Calculated properties

Calculations on Cr2MoZn12 in I4/m (at the lattice parameters of Cr2MoAu12) with GGA-PBEsol (remark: doubtful: the average over energy may be far from the value at the Fermi level itself, and can even change the other way) yield a near-Fermi-level density of states (DOS, window half-width ≈ 0.4 eV) of 0.531 states/eV per atom. Calculations on HfMg3Pd6Ti2 in Cmmm with MS-PBEl yield a near-Fermi-level density of states (DOS, window half-width ≈ 0.4 eV) of 0.707 states/eV per atom. With v2-sregTM, we obtain for IrNi3Si5V3 in R3m a near-Fermi-level density of states (DOS, window half-width ≈ 0.4 eV) of 0.515 states/eV per atom, a spin polarisation in the vicinity of the Fermi level of 1.61 % and a largest atomic spin magnetic moment of 0.726 μB. Calculations on Ta2OsIr2NiZn2 in C222 (P-4m2 order) with r²SCAN yield a near-Fermi-level density of states (DOS, window half-width ≈ 0.4 eV) of 0.421 states/eV per atom. With r²SCAN+D3(BJ), we obtain for AgPSe in Pnma a near-Fermi-level density of states (DOS, window half-width ≈ 0.4 eV) of 0.117 states/eV per atom. Calculations on CoFeGe3Mn3 in P6_322 with MS-B86bl yield a near-Fermi-level density of states (DOS, window half-width ≈ 0.4 eV) of 0.629 states/eV per atom, a spin polarisation in the vicinity of the Fermi level of -46.38 % and a largest atomic spin magnetic moment of 3.208 μB. With GGA-PBEsol, we obtain for CdIn4MgY6 in P4/mmm a near-Fermi-level density of states (DOS, window half-width ≈ 0.4 eV) of 0.673 states/eV per atom, a Voigt–Reuss–Hill shear modulus of 29.64 GPa, a modulus of elasticity (Hill average) of 76.61 GPa, an elastic tensor component C11 of 78.46 GPa, an elastic tensor component C12 of 50.91 GPa and an elastic tensor component C13 of 54.36 GPa. With r²SCAN, we obtain for TiMo2Si3C6 in P3m1 (remark: doubtful: the average over energy may be far from the value at the Fermi level itself, and can even change the other way) a near-Fermi-level density of states (DOS, window half-width ≈ 0.4 eV) of 0.375 states/eV per atom. With rVV10, we obtain for GaSb5Te9 in P3m1 a near-Fermi-level density of states (DOS, window half-width ≈ 0.4 eV) of 0.307 states/eV per atom. With GGA-PBEsol, we obtain for Ce2Zn17 in R-3m a near-Fermi-level density of states (DOS, window half-width ≈ 0.4 eV) of 1.058 states/eV per atom, a spin polarisation in the vicinity of the Fermi level of 45.11 % and a largest atomic spin magnetic moment of 0.589 μB. With GGA-PBEsol, we obtain for Nb8TaZr3 in R3m a near-Fermi-level density of states (DOS, window half-width ≈ 0.4 eV) of 1.425 states/eV per atom. Calculations on Hf7Ni6 in R-3m (at the lattice parameters of Ti7Ni6) with GGA-PBEsol yield a near-Fermi-level density of states (DOS, window half-width ≈ 0.4 eV) of 0.816 states/eV per atom. Calculations on STeV in P2/m (AFM, alternating (001) planes) with r²SCAN yield a near-Fermi-level density of states (DOS, window half-width ≈ 0.4 eV) of 0.508 states/eV per atom and a largest atomic spin magnetic moment of 1.440 μB. With GGA-PBEsol, we obtain for CrBiTe2 in R-3m (at 4.5 GPa) a near-Fermi-level density of states (DOS, window half-width ≈ 0.4 eV) of 0.511 states/eV per atom. With rev-vdW-DF2, we obtain for HfS12Se4TaW6 in Imm2 (2 GPa) a near-Fermi-level density of states (DOS, window half-width ≈ 0.4 eV) of 0.196 states/eV per atom. Calculations on MoNbS4 in Pmmn (on the lattice of MoReS4) with HSE06+D3(BJ) yield a near-Fermi-level density of states (DOS, window half-width ≈ 0.4 eV) of 0.368 states/eV per atom.